Computed values

compound; space group; theory; result; measured
orthorhombic lanthanum copper oxide (La2Cu2O5); Pbam, #55; r2SCAN+U; "density 7.06 g/cm3; decomposition energy ΔE_d (compound minus competing phases) 33 meV atom⁻¹"; -
monoclinic Au2O3Se3S; P21, #4; r2SCAN+rVV10; "density 6.58 g/cm3; decomposition energy ΔE_d (compound minus competing phases) 48 meV atom⁻¹; crystal binding energy relative to isolated atoms 3.55 eV/atom"; -
monoclinic manganese hafnium selenide (Mn2HfSe4); P2/c, #13; r2SCAN+rVV10; "density 6.58 g/cm3; decomposition energy ΔE_d (compound minus competing phases) 39 meV atom⁻¹; crystal binding energy relative to isolated atoms 4.64 eV/atom"; -
hexagonal intermetallic LiCoPd2; P-6m2, #187; r2SCAN; "density 8.46 g/cm3; decomposition energy ΔE_d (compound minus competing phases) 143 meV atom⁻¹; crystal binding energy relative to isolated atoms 3.74 eV/atom; electronic DOS g(E_F) 0.56 per eV per atom"; -
tetragonal titanium niobium oxide (TiNb2O3); P4/mmm, #123; r2SCAN+U; "density 6.45 g/cm3; decomposition energy ΔE_d (compound minus competing phases) 60 meV atom⁻¹; electronic DOS g(E_F) 0.20 per eV per atom"; -
LaScHfO5; Pnnm; r2SCAN; "density 7.27 g/cm3; decomposition energy ΔE_d (compound minus competing phases) 220 meV atom⁻¹; crystal binding energy relative to isolated atoms 7.20 eV/atom"; -
monoclinic Li6O2(O2); P21/c, #14; r2SCAN; "density 2.12 g/cm3; decomposition energy ΔE_d (compound minus competing phases) 33 meV atom⁻¹; crystal binding energy relative to isolated atoms 3.85 eV/atom"; -
monoclinic barium osmium carbide (Ba2OsC2); C2/m, #12; r2SCAN; "density 6.92 g/cm3; decomposition energy ΔE_d (compound minus competing phases) 126 meV atom⁻¹; crystal binding energy relative to isolated atoms 5.45 eV/atom"; -
monoclinic molybdenum manganese aluminum arsenide (MoMn3AlAs4); Cm, #8; r2SCAN+rVV10; "density 6.08 g/cm3; decomposition energy ΔE_d (compound minus competing phases) 80 meV atom⁻¹; crystal binding energy relative to isolated atoms 3.97 eV/atom; electronic DOS g(E_F) 0.36 per eV per atom"; -
monoclinic calcium yttrium titanium oxide (CaYTi2O6); Pc, #7; r2SCAN+U; "density 4.67 g/cm3; decomposition energy ΔE_d (compound minus competing phases) 1 meV atom⁻¹"; -
tetragonal SF2 (sulphur difluoride); P42/mnm, #136; r2SCAN; "density 1.70 g/cm3; decomposition energy ΔE_d (compound minus competing phases) 904 meV atom⁻¹; crystal binding energy relative to isolated atoms 2.16 eV/atom"; -
In3NbS6; R-3m; r2SCAN+rVV10; "density 4.83 g/cm3; decomposition energy ΔE_d (compound minus competing phases) 131 meV atom⁻¹; crystal binding energy relative to isolated atoms 4.11 eV/atom; electronic DOS g(E_F) 0.18 per eV per atom"; -
Al2MoO6; P21/c; r2SCAN; "density 4.49 g/cm3; decomposition energy ΔE_d (compound minus competing phases) 67 meV atom⁻¹; crystal binding energy relative to isolated atoms 6.03 eV/atom"; -
rutile manganese difluoride; P42/mnm, #136; r2SCAN+U; "density 3.89 g/cm3; decomposition energy ΔE_d (compound minus competing phases) -209 meV atom⁻¹"; density = 3.924 g/cm³ (rutile, 293 K, X-ray)
triclinic Fe7Si3O10(OH)8; P1, #1; r2SCAN+U+rVV10; "density 3.49 g/cm3; decomposition energy ΔE_d (compound minus competing phases) -3 meV atom⁻¹"; -
CoPdSi; P-62m; r2SCAN; "density 8.46 g/cm3; decomposition energy ΔE_d (compound minus competing phases) 79 meV atom⁻¹; crystal binding energy relative to isolated atoms 4.92 eV/atom; electronic DOS g(E_F) 0.46 per eV per atom"; -